LAK on r2SCAN geometries run on a-InGaZnO (In:Ga:Zn = 1:4:1), Ga atom (bonded to 4 O; 2.31 Å from the defect) at an O vacancy (charge +2; the missing O was bonded to 3 Ga; nearest metals Ga at 1.7 Å, Ga at 2.3 Å, Ga at 2.3 Å, Ga at 3.4 Å and Ga at 3.6 Å) (remark: such values missed their lab check; a learned potential made the glass) finished: ⁷¹Ga quadrupole coupling constant (C_Q) = 20.2 MHz
r2SCAN+rVV10//rev-vdW-DF2 run on Me-amd adsorbed on Ru(10-15) precovered with 3.0 O per nm², 1.35 nm² cell, Me-amd: N,N'-dimethylacetamidinate (remark: the same calculation in rev-vdW-DF2 missed its lab check on clean surfaces) finished: E_form (ref. CH₄(g), NH₃(g), H₂(g)) = 2.62 eV, adsorption energy relative to that on the clean surface (positive = destabilized) = 0.39 eV
vdW-DF2 run on RuO4 adsorbed on bare TiN(111), ending in Ti, coverage 1.08 per nm², reacted: split into Ru (on Ti) and 4 × O (on Ti), 4 Ru-O bonds opened (remark: the same calculation in r2SCAN+rVV10 missed its lab check; other products may be lower) finished: reactive adsorption energy from the gas (negative if exothermic) = -19.29 eV
r2SCAN on r2SCAN+rVV10 geometries run on amorphous SiO₂ with one OH group per six Si atoms (Si₃₆O₇₅H₆ model), reaction Si-OH + H2S → Si-SH + H2O of one molecule with one Si-OH bond, arithmetic mean across 3 typical bonds (remark: barely checked against measurements; the glass is a bond-switching model; probably about 0.2 eV too low, to judge by coupled cluster on molecules; at some sites a higher saddle may lie on the way) finished: reaction barrier measured from the free molecule and the empty glass = 1.84 eV, E_a (from the molecule's lowest state next to the bond) = 1.94 eV
HSE06 ΔSCF on r2SCAN geometries run on h-boron nitride, Be-for-B substitution complexed with a Si-for-B substitution, at the measured lattice, charge 0, atom: N with 1 B at 1.40 Å, 1 Be at 1.56 Å and 1 Si at 1.62 Å, 1.6 Å from the defect (remark: such values missed their lab check) finished: N 1s core-level shift (CLS) referenced to the ideal bulk crystal = -1.40 eV
ωB97M-V/SMD//B3LYP-D4 run on reaction of WO₂(OH)-NHWO₂OH (a model cluster for the oxidized tungsten nitride surface) with H₂O₂ in water that breaks the W–N bond without O–O cleavage, 3 additional explicit waters, etchant concentration 1 mol/L, via initial coordination of the entering group to the metal (remark: this method missed its lab check; the change with temperature is unreliable; the metal has fewer neighbors than in many solids, so may react far more easily than its film; the metal may hold too few waters; ωB97M-V's barriers on metals are below measured ones; forms with a further bridge, which can be much lower, were left out) finished: ΔG‡(80 °C, largest rise from reactants or any earlier minimum, incl. off-path) = 31.9 kJ mol⁻¹, base-10 logarithm of the per-bond Eyring rate in s⁻¹ at 80 °C and an etchant concentration of 1 mol L⁻¹ = 8.2
HSE06 on r2SCAN geometries run on a-InGaZnO (In:Ga:Zn = 3:2:1), O atom (neighbours Ga at 1.87 Å (which has 4 O), Ga at 1.93 Å (4 O), In at 2.13 Å (6 O); 1.46 Å from the defect) at an O vacancy (charge +2; the missing O was bonded to 1 In and 2 Ga; nearest metals Ga at 1.7 Å, In at 2.4 Å, Ga at 2.9 Å, Ga at 3.0 Å and In at 3.4 Å) (remark: such values missed their lab check; a learned potential made the glass; includes a lasting rearrangement of the glass) finished: ¹⁷O quadrupole coupling C_Q (eQV_zz/h) = 6.87 MHz, quadrupolar asymmetry = 0.48
r2SCAN run on m-hafnium oxide, C-for-O substitution complexed with a La-for-Hf substitution, most stable geometry for each charge state (remark: not checked against measurements) finished: minimum eigenvalue of the elastic dipole tensor P(q = -1), electron chemical potential at the VBM (positive for a defect that expands the host) = 18.5 eV, intermediate principal value of the elastic dipole tensor (positive = expansive) for charge state -1, Fermi level at the VBM = 21.7 eV, maximum eigenvalue of the elastic dipole tensor P_ij for q = -1 and E_F = E_VBM (positive = expansive) = 30.8 eV
r2SCAN run on Cu (copper) in Fm3̄m, cleavage along a (100) plane doped with Ir at Cu sites, Γ_Ir = 3.92 nm⁻² (1 per 4 primitive 2D cells), cell charge q = 0, cleaved between atomic planes spaced by 1.79 Å (remark: not checked against measurements) finished: relaxed cleavage energy (sum over both faces) = 3.86 J m⁻²
r2SCAN+rVV10 run on layered hexagonal Zn₀.₆₇Mg₀.₃₃O with its layers held flat and Se on 2.08% of the anion sites, fully relaxed, single Zn₃₂Mg₁₆O₄₇Se SQS finished: V per cation = 22.64 Å^3, unit-cell c/a ratio = 1.273
r2SCAN+rVV10 run on isolated Pt adatom on an unsupported 1T-HfSe₂ monolayer (remark: depends on the cell's size; the carrier is lower when delocalised; such values missed their lab check) finished: (2+/1+) defect level above the top of the valence band = -0.33 eV, (2+/1+) defect level below the bottom of the conduction band = 1.29 eV, position of the +2/+1 defect transition level relative to E_vac = -6.23 eV, (1+/0) defect level above the top of the valence band = -0.47 eV, (1+/0) defect level below the bottom of the conduction band = 1.42 eV, position of the +1/0 defect transition level relative to E_vac = -6.37 eV
r2SCAN on HSE06 geometries run on monoclinic gallium oxide, Fe-for-Ga substitution complexed with a S-for-O substitution, charge +2, spin 5/2, on the O site with 3 Ga at a mean 1.91 Å and the Ga site with 6 O at a mean 2.00 Å, about C1 symmetry, nucleus: O with 2 Ga at 1.84 to 1.96 Å and 1 Fe at 1.94 Å, 1.94 Å from the atom with the most spin finished: ¹⁷O quadrupolar coupling constant C_Q = 4.27 MHz, integrated spin magnetization in the atom's Voronoi volume = 0.164 electrons
r2SCAN run on HfSiO4 in I41/amd, Re on Hf's site finished: shortest Re–O bond length, q = -3 = 2.17 Å, rhenium displacement from the lattice site in the -3 charge state = 0.64 Å
r2SCAN with half a core hole run on amorphous indium-gallium oxide (1:2 In:Ga), O atom (neighbours Ga at 1.80 Å (which has 4 O), In at 2.10 Å (5 O), In at 2.31 Å (6 O)), quenched, defect-free, sample ID 8, 1 eV broadening applied, energy calibrant: measured ZnO peak (remark: not checked against measurements; a learned potential made the glass) finished: oxygen K-edge photoabsorption cross section at peak 1 of 3 = 0.99 Mb, O K-edge XAS peak cross-section (peak 2 of 3) = 1.13 Mb, maximum cross-section of the 3rd of 3 peaks in the O K-edge absorption spectrum = 0.53 Mb
r2SCAN-D4//ωB97X-D3(BJ) run on RhCl(CO)₂ + GeH₃ → Rh(CO)₂ + GeH₃Cl (abstraction, gas phase) (remark: the same calculation in ωB97M-V missed its lab check on transition metals' reaction enthalpies) finished: ΔH_rxn at 298 K = -4.3 kJ mol⁻¹
r2SCAN+rVV10 run on H-terminated Si(110) (apart from the reaction site), band of the antisymmetric Ge-H stretch of GeH3 bonded to Ge (one mode per cell) at the reacting site after the step Ge2H6(g) → GeH3* + GeH3* (at two bonded surface atoms (bare Si and bare Ge)), lateral cell size 1.3 nm² (remark: not checked against measurements; the product may have lower forms) finished: integrated IR absorption intensity per cell, polarised along the surface normal = 0.0 km/mol
harmonic transition-state theory on RPBE//rev-vdW-DF2 run on Si₂H₆* → SiH₃SiH₂* + H* step on Si-terminated Mo₃Si(110) at a CO precoverage of 3.0 nm⁻², simulation cell of 1.35 nm² in the surface plane (remark: the saddle has no imaginary mode on a rigid slab) finished: log10 of the reactive sticking coefficient at 300 °C, neglecting site blocking by the layer = -0.1
rev-vdW-DF2 run on clean nickel (111) surface, ordered monolayer of the alcohol C4H10O (R-OH → RO* + ½ H2, R = butyl), Γ = 4.81 molecules nm⁻², 1/cell (remark: not checked against measurements) finished: ΔE_rxn per molecule (vs uncoated surface + gas, negative if favourable) = -0.83 eV, areal reaction energy ΔE/A (uncoated surface and gas as reference, ΔE < 0 favorable) = -4.0 eV/nm², WF of the uncoated surface = 5.37 eV
PBEsol on rescaled r2SCAN geometries run on Ru₂Al₃ in I4/mmm, freestanding 2.14 nm thick membrane with (001) surface orientation, made, 15 atomic planes, Al termination top and bottom, bulk-truncated d_12(Al–Ru) = 1.26 Å, 300 K, I ∥ [010] (remark: not checked against measurements) finished: Sharvin conductance per unit width = 13.5 G₀/nm, ballistic conductance normalised to cross-sectional area = 0.488 ×10¹⁵ S/m², ballistic conductance per area normalized to the bulk value = 0.991, bulk-normalized conductivity (CRTA, same τ as bulk) = 1.04
PBE0-D3(BJ)/SMD//B3LYP-D4 run on aqueous cleavage of the Si-C bond of Si(OH)₃-CH₂F (a cluster model of a low-k film, as made or after a plasma) by F⁻, 3 extra explicit H2O, [etchant] = 1 M, associative pathway (remark: this method missed its lab check; the change with temperature is unreliable) finished: base-10 logarithm of the per-bond Eyring rate in s⁻¹ at 80 °C and an etchant concentration of 1 mol L⁻¹ = -8.7
HSE06-D3(BJ)//r2SCAN+rVV10 run on SiO₂(101) surface in the α-cristobalite phase with a silanol number of 4.9 OH/nm² (single silanols), etch step (*O)3SiCl + HCl(g) + H2O(g) → (*O)2SiCl2 + *OH + H2O(g) (HCl breaking the Si-O back bond, with H2O as the proton's relay), periodic slab with a lateral area of 1.63 nm² (remark: r2SCAN+rVV10 missed its lab check on barriers; a higher saddle may lie on the way; a lower path may exist; a proton is already shared or passed in the adsorbed state) finished: intrinsic activation barrier (referenced to the adsorbed reactants) = 2.25 eV
HSE06 run on monoclinic zirconia in P2₁/c, Cl-for-O substitution complexed with a H interstitial defect, charge +1, spin 1/2, on the O site with 3 Zr at a mean 2.09 Å, about C1 symmetry, nucleus: Zr with 7 O at 2.05 to 2.29 Å, 3.17 Å from the atom with the most spin (remark: hardly checked against measurements for such a metal; this charge is never the stable one; much of the isotropic part may be the PAW potential's error; the isotropic part is numerically unsure by about 3 MHz; the orbital term is left out, and may be large; the isotropic part lacks core polarization) finished: a_iso(⁹¹Zr) = 22.9 MHz
r2SCAN ΔSCF on HSE06 geometries run on (110)Si/SiO₂ structure, Si atom (bonded to 1 O at 1.66 Å and 3 Si at 2.34 to 2.40 Å; 5.3 Å from the defect's centre; 0.7 Å into the Si from the interface) at interstitial H (charge +1; 0.1 Å into the amorphous SiO2 from the interface) in a stack (remark: atoms' shifts narrowly missed their lab check; one small model of the interface; the frozen core made Si's shifts 12% too large in test molecules) finished: E_B(Si 2p, with defect) − E_B(Si 2p, same atom without defect) = 0.24 eV
LDA run on wurtzite AlN with Y on 25% of the cation sites, with the dopants filling adjacent basal planes in turn, stress-free, Al36Y12N48 cell, uniform polarization reversal through the layered hexagonal structure (remark: the same calculation in r2SCAN+rVV10 missed its lab check; real films switch at far lower fields) finished: intrinsic coercive field from max. dE/dP along the path, forward switching = 32.4 MV/cm, intrinsic coercive field from the maximum slope of the switching path, backward = 32.3 MV/cm